Simulation summary

Calculations on ordered MoTe0.5S1.5 (Cm, monoclinic) (uniaxially strained by +3% along [001]) with LDA (remark: doubtful: the k-points may have missed a band edge, or a crossing of bands) yield an average electron effective mass of 0.61 m0. With LDA, we obtain for Sn3S5Se (P3m1) an average electron effective mass of 0.34 m0.